Compound & Theory & Remark & d(Mo–C) at the transition state for the bond being cleaved [Å] & Magnitude of the imaginary vibrational wavenumber at the saddle point, slab kept rigid [cm-1] & net Bader charge on the adsorbate in the activated complex [e] & ZPE(TS) − ZPE(reactant state) [eV] \\
\hline
the reaction MoO(C2H4)Cl2* → MoOCl2* + C2H4* on Mo(110) & rev-vdW-DF2 & further bonds break past the saddle & 2.73 & 116 & -2.16 & -0.02 \\